DFT results

| crystal | method | first-neighbour Hf distance at the step foot [Å] | Hirshfeld local magnetic moment magnitude at the bottom of the step [μB] |
|---|---|---|---|
| isolated Mg atom adsorbed at the B-type ledge of Hf(0001) (triangular microfacet geometry) | GGA-PBEsol | 3.03 | 0.00 |